Task: estimate the r2SCAN with HSE06 band edges result for S on O's site in YAG (Y3Al5O12) (Ia-3d) (in the growth that favours it most, with chemical potentials relative to the elements of 0 eV for S and -2.56 eV for O) (remark: not checked against measurements).
Answer: defect formation energy at the valence band maximum (q = +2) -1.01 eV, defect formation energy at the valence band maximum (q = +1) 0.99 eV, defect formation energy at the valence band maximum (q = 0) 2.76 eV and defect formation energy E^f for a mid-gap Fermi level 2.76 eV